At the r2SCAN level, Ga incorporated on the Al sublattice neighboring an O vacancy in alpha-alumina (in the q = +2 charge state) (remark: such values missed their lab check, which had only other elements) shows an initial-state Al 2p binding-energy shift from the perfect crystal (one atom 2.3 Å from the defect's centre) of 0.96 eV, an initial-state Al 2p binding-energy shift from the perfect crystal (one atom 2.5 Å from the defect's centre) of 1.05 eV, an initial-state Al 2p binding-energy shift from the perfect crystal (one atom 3.0 Å from the defect's centre) of 1.04 eV and an initial-state Al 2p binding-energy shift from the perfect crystal (one atom 3.4 Å from the defect's centre) of 0.82 eV.